Computed values

| crystal | space group | functional | remark | result | measured |
|---|---|---|---|---|---|
| Sr2MgPd4Sb3 | P-4m2, #115 | PET-MAD-S 1.6 (machine-learned potential) | doubtful: the cell is unstable against strain in DFT | VRH shear modulus G 24.28 GPa; isotropic Young's modulus in the Voigt–Reuss–Hill (VRH) scheme 65.88 GPa; single-crystal elastic constant C11 117.7 GPa; single-crystal elastic constant C12 36.12 GPa; single-crystal elastic constant C13 68.93 GPa; single-crystal elastic constant C33 115.1 GPa | - |
| La4PSbAs2 | Cmmm | SevenNet-l3i5 (machine-learned potential) | - | VRH shear modulus G 31.88 GPa; isotropic Young's modulus in the Voigt–Reuss–Hill (VRH) scheme 82.08 GPa; maximum phonon frequency at Γ (simulation cell) 211.4 cm⁻¹; mixing energy relative to La4PAs3 and La4PSb3 in the Cmmm structure 8.729 meV atom⁻¹; VRH Poisson's ratio 0.287; polycrystalline P-wave velocity 4.279 km s⁻¹ | - |
| SrInAlTe4 | P4/nbm, #125 | PET-OMat-S (machine-learned potential) | - | VRH shear modulus G 11.61 GPa; isotropic Young's modulus in the Voigt–Reuss–Hill (VRH) scheme 29.38 GPa; single-crystal elastic constant C11 31.29 GPa; single-crystal elastic constant C12 16.21 GPa; single-crystal elastic constant C13 10.95 GPa; single-crystal elastic constant C33 51.30 GPa | - |
| Al5P3AsSb | R3m, #160 | PBEsol | - | VRH shear modulus G 39.66 GPa; isotropic Young's modulus in the Voigt–Reuss–Hill (VRH) scheme 101.1 GPa; single-crystal elastic constant C11 134.5 GPa; single-crystal elastic constant C12 47.34 GPa; single-crystal elastic constant C13 40.09 GPa; single-crystal elastic constant C33 147.4 GPa | - |
| Ta2O5 | C2/m, #12 | PET-OMat-S (machine-learned potential) | - | VRH shear modulus G 25.37 GPa; isotropic Young's modulus in the Voigt–Reuss–Hill (VRH) scheme 68.81 GPa; VRH Poisson's ratio 0.356; polycrystalline P-wave velocity 4.493 km s⁻¹; vt (polycrystal) 2.123 km s⁻¹; elastic Debye temperature θD 268.3 K | Ta2O5 (amorphous): Young's modulus = 140 GPa (500 nm thick deposited film, nanoindentation); Ta2O5 (phase not stated): shear modulus = 58 GPa (effective C44 of textured sputtered film, surface acoustic waves), Poisson's ratio = 0.29 (film), longitudinal speed of sound = 4.8 km/s (textured polycrystalline sputtered film), transverse speed of sound = 2.6 km/s (textured polycrystalline sputtered film) |
| Ti2Co3NiAl10 | Amm2, #38 | EAM (force field) | doubtful: it relaxed to a cell whose proportions differ from the given one's by over 8% | VRH shear modulus G 35.29 GPa; isotropic Young's modulus in the Voigt–Reuss–Hill (VRH) scheme 91.58 GPa; maximum phonon frequency at Γ (simulation cell) 325.9 cm⁻¹; mixing energy relative to TiNi2Al5 and TiCo2Al5 in the I4/mmm structure 0.18 meV atom⁻¹; VRH Poisson's ratio 0.298; polycrystalline P-wave velocity 5.496 km s⁻¹ | - |
| AgGa2Al3 | C2/m, #12 | PET-OMAD-S (machine-learned potential) | - | VRH shear modulus G 17.55 GPa; isotropic Young's modulus in the Voigt–Reuss–Hill (VRH) scheme 48.83 GPa; VRH Poisson's ratio 0.391; polycrystalline P-wave velocity 4.221 km s⁻¹; vt (polycrystal) 1.786 km s⁻¹; elastic Debye temperature θD 236.1 K | - |
| chalcopyrite AgTlS2 | - | PET-MAD-S 1.6 (machine-learned potential) | - | VRH shear modulus G 12.61 GPa; isotropic Young's modulus in the Voigt–Reuss–Hill (VRH) scheme 35.03 GPa; single-crystal elastic constant C11 60.64 GPa; single-crystal elastic constant C12 48.67 GPa; single-crystal elastic constant C13 48.82 GPa; single-crystal elastic constant C33 61.20 GPa | - |
| RhSbS3 | P21/m, #11 | rVV10 | - | VRH shear modulus G 18.55 GPa; isotropic Young's modulus in the Voigt–Reuss–Hill (VRH) scheme 48.65 GPa; VRH Poisson's ratio 0.311 | - |
| LiCu2SbS4 | Pc, #7 | PET-OMAD-S (machine-learned potential) | - | VRH shear modulus G 19.66 GPa; isotropic Young's modulus in the Voigt–Reuss–Hill (VRH) scheme 52.63 GPa; maximum phonon frequency at Γ (simulation cell) 387.5 cm⁻¹; mixing energy relative to Cu3SbS4 and Li3SbS4 in the Pmn21 structure 8.212 meV atom⁻¹; VRH Poisson's ratio 0.339; polycrystalline P-wave velocity 4.453 km s⁻¹ | - |
| InAlGa2As2Sb2 | Cm, #8 | PBEsol | - | VRH shear modulus G 30.07 GPa; isotropic Young's modulus in the Voigt–Reuss–Hill (VRH) scheme 76.56 GPa; maximum phonon frequency at Γ (simulation cell) 326.3 cm⁻¹; mixing energy relative to InAl3As2Sb2 and InGa3As2Sb2 in the Cm structure -7.083 meV atom⁻¹; VRH Poisson's ratio 0.273; Vickers hardness HV from an empirical formula 4.541 GPa | - |
| PtNiRu2 | P4mm, #99 | r2SCAN | - | VRH shear modulus G 147.6 GPa; isotropic Young's modulus in the Voigt–Reuss–Hill (VRH) scheme 377.0 GPa; single-crystal elastic constant C11 540.0 GPa; single-crystal elastic constant C12 119.7 GPa; single-crystal elastic constant C13 208.3 GPa; single-crystal elastic constant C33 392.5 GPa | - |
| La2Bi2O4TeSe | Pm, #6 | SevenNet-0 (machine-learned potential) | - | VRH shear modulus G 16.35 GPa; isotropic Young's modulus in the Voigt–Reuss–Hill (VRH) scheme 44.85 GPa; maximum phonon frequency at Γ (simulation cell) 394.8 cm⁻¹; mixing energy relative to LaBiO2Se and LaBiO2Te in the P21/m structure 10.18 meV atom⁻¹; VRH Poisson's ratio 0.371; polycrystalline P-wave velocity 3.327 km s⁻¹ | - |
| Ti2NiPtGe2 | P-4m2, #115 | LDA | - | VRH shear modulus G 77.61 GPa; isotropic Young's modulus in the Voigt–Reuss–Hill (VRH) scheme 202.6 GPa; mixing energy relative to TiPtGe and TiNiGe in the F-43m structure 21.86 meV atom⁻¹; VRH Poisson's ratio 0.305; polycrystalline P-wave velocity 5.631 km s⁻¹; vt (polycrystal) 2.980 km s⁻¹ | - |
| InGa4NAs4 | Cm | PBEsol | - | VRH shear modulus G 40.66 GPa; isotropic Young's modulus in the Voigt–Reuss–Hill (VRH) scheme 103.2 GPa; VRH Poisson's ratio 0.269; Vickers hardness HV from an empirical formula 6.140 GPa; polycrystalline P-wave velocity 4.770 km s⁻¹; vt (polycrystal) 2.683 km s⁻¹ | - |
| Cu4SnSiS6 | Cm | PBEsol | - | VRH shear modulus G 30.99 GPa; isotropic Young's modulus in the Voigt–Reuss–Hill (VRH) scheme 82.72 GPa; maximum phonon frequency at Γ (simulation cell) 498.4 cm⁻¹; mixing energy relative to Cu2SiS3 and Cu2SnS3 in the Imm2 structure 4.790 meV atom⁻¹; VRH Poisson's ratio 0.335; polycrystalline P-wave velocity 5.270 km s⁻¹ | - |
| PtGaAl4 | I41/amd, #141 | PET-OMat-S (machine-learned potential) | - | VRH shear modulus G 50.96 GPa; isotropic Young's modulus in the Voigt–Reuss–Hill (VRH) scheme 128.3 GPa; single-crystal elastic constant C11 137.9 GPa; single-crystal elastic constant C12 61.44 GPa; single-crystal elastic constant C13 63.94 GPa; single-crystal elastic constant C33 145.1 GPa | - |
| MgCdSeTe | I212121, #24 | PBEsol | - | VRH shear modulus G 13.68 GPa; isotropic Young's modulus in the Voigt–Reuss–Hill (VRH) scheme 37.13 GPa; VRH Poisson's ratio 0.357 | - |
| CaSn2Te3 | Immm, #71 | PET-OMat-S (machine-learned potential) | - | VRH shear modulus G 21.37 GPa; isotropic Young's modulus in the Voigt–Reuss–Hill (VRH) scheme 54.10 GPa; VRH Poisson's ratio 0.266; polycrystalline P-wave velocity 3.488 km s⁻¹; vt (polycrystal) 1.970 km s⁻¹; elastic Debye temperature θD 203.0 K | - |
| SrRuGe3 | I4mm, #107 | MACE-MPA-0 (machine-learned potential) | - | VRH shear modulus G 30.00 GPa; isotropic Young's modulus in the Voigt–Reuss–Hill (VRH) scheme 79.71 GPa; single-crystal elastic constant C11 105.0 GPa; single-crystal elastic constant C12 46.41 GPa; single-crystal elastic constant C13 65.84 GPa; single-crystal elastic constant C33 155.2 GPa | - |
| ThNiPb | F-43m, #216 | PBEsol | - | VRH shear modulus G 50.65 GPa; isotropic Young's modulus in the Voigt–Reuss–Hill (VRH) scheme 130.7 GPa; single-crystal elastic constant C11 220.2 GPa; single-crystal elastic constant C12 45.16 GPa; single-crystal elastic constant C44 34.53 GPa | - |
| Bi4SnSiO10 | Cm, #8 | MACE-MPA-0 (machine-learned potential) | - | VRH shear modulus G 36.09 GPa; isotropic Young's modulus in the Voigt–Reuss–Hill (VRH) scheme 85.79 GPa; maximum phonon frequency at Γ (simulation cell) 837.2 cm⁻¹; VRH Poisson's ratio 0.189; polycrystalline P-wave velocity 3.527 km s⁻¹; vt (polycrystal) 2.185 km s⁻¹ | - |
| Sc2TaNbGe2 | P-4m2, #115 | MACE-MPA-0 (machine-learned potential) | doubtful: the cell is unstable against strain in DFT | VRH shear modulus G 32.22 GPa; isotropic Young's modulus in the Voigt–Reuss–Hill (VRH) scheme 88.54 GPa; single-crystal elastic constant C11 158.9 GPa; single-crystal elastic constant C12 157.8 GPa; single-crystal elastic constant C13 57.08 GPa; single-crystal elastic constant C33 199.1 GPa | - |
| BeAg2Cl4 | I-42m | r2SCAN | - | VRH shear modulus G 1.66 GPa; isotropic Young's modulus in the Voigt–Reuss–Hill (VRH) scheme 4.83 GPa; single-crystal elastic constant C11 20.56 GPa; single-crystal elastic constant C12 18.32 GPa; single-crystal elastic constant C13 21.99 GPa; single-crystal elastic constant C33 27.77 GPa | - |
| TaTiWMo5 | P42/mmc | MACE-MPA-0 (machine-learned potential) | - | VRH shear modulus G 99.14 GPa; isotropic Young's modulus in the Voigt–Reuss–Hill (VRH) scheme 265.7 GPa; single-crystal elastic constant C11 482.9 GPa; single-crystal elastic constant C12 174.2 GPa; single-crystal elastic constant C13 175.6 GPa; single-crystal elastic constant C33 473.2 GPa | - |
| Ba2PdPH | P21/m, #11 | PET-OMAD-S (machine-learned potential) | - | VRH shear modulus G 17.90 GPa; isotropic Young's modulus in the Voigt–Reuss–Hill (VRH) scheme 45.22 GPa; VRH Poisson's ratio 0.263; polycrystalline P-wave velocity 3.173 km s⁻¹; vt (polycrystal) 1.800 km s⁻¹; elastic Debye temperature θD 204.3 K | - |
| MnB2TiO6 | R-3, #148 | MACE-MPA-0 (machine-learned potential) | - | VRH shear modulus G 67.79 GPa; isotropic Young's modulus in the Voigt–Reuss–Hill (VRH) scheme 175.1 GPa; single-crystal elastic constant C11 303.4 GPa; single-crystal elastic constant C12 108.7 GPa; single-crystal elastic constant C13 80.10 GPa; single-crystal elastic constant C33 173.0 GPa | - |
| CaScCu2Ga2 | P-3m1, #164 | PET-OMAD-S (machine-learned potential) | - | VRH shear modulus G 40.69 GPa; isotropic Young's modulus in the Voigt–Reuss–Hill (VRH) scheme 101.8 GPa; single-crystal elastic constant C11 163.8 GPa; single-crystal elastic constant C12 51.40 GPa; single-crystal elastic constant C13 29.48 GPa; single-crystal elastic constant C33 94.69 GPa | - |
| Zn5Hg3Se4Te4 | Cm, #8 | PET-OMAD-S+D3(BJ) (machine-learned potential) | - | VRH shear modulus G 17.71 GPa; isotropic Young's modulus in the Voigt–Reuss–Hill (VRH) scheme 46.99 GPa; maximum phonon frequency at Γ (simulation cell) 225.5 cm⁻¹; mixing energy relative to Zn2SeTe and Hg2SeTe in the P3m1 structure 12.21 meV atom⁻¹; VRH Poisson's ratio 0.327; polycrystalline P-wave velocity 3.151 km s⁻¹ | - |
| HfZrN2 | Pmmn | PET-OMat-S (machine-learned potential) | - | VRH shear modulus G 132.9 GPa; isotropic Young's modulus in the Voigt–Reuss–Hill (VRH) scheme 337.3 GPa; VRH Poisson's ratio 0.269; polycrystalline P-wave velocity 6.367 km s⁻¹; vt (polycrystal) 3.578 km s⁻¹; elastic Debye temperature θD 519.0 K | - |
| SrAg2S2 | I4/mmm, #139 | PBEsol | doubtful: it relaxed to a cell whose proportions differ from the given one's by over 8% | VRH shear modulus G 18.90 GPa; isotropic Young's modulus in the Voigt–Reuss–Hill (VRH) scheme 51.96 GPa; VRH Poisson's ratio 0.375 | - |
| Ba2AuN | R3m, #160 | SevenNet-l3i5 (machine-learned potential) | - | VRH shear modulus G 15.17 GPa; isotropic Young's modulus in the Voigt–Reuss–Hill (VRH) scheme 40.07 GPa; single-crystal elastic constant C11 54.60 GPa; single-crystal elastic constant C12 31.02 GPa; single-crystal elastic constant C13 24.26 GPa; single-crystal elastic constant C33 66.46 GPa | - |